At the PBE+D3(BJ) level, In<sub>3</sub>GaAs<sub>3</sub>P in Amm2, #38 shows an E<sub>mix</sub> (ref. In<sub>3</sub>GaP<sub>4</sub> and In<sub>3</sub>GaAs<sub>4</sub>, both Amm2) of 16.77 meV atom⁻¹.
According to PBE+D3(BJ), In<sub>3</sub>GaAsP<sub>3</sub> in Pm, #6 has an E<sub>mix</sub> (ref. In<sub>3</sub>GaP<sub>4</sub> and In<sub>3</sub>GaAs<sub>4</sub>, both Amm2) of 6.258 meV atom⁻¹.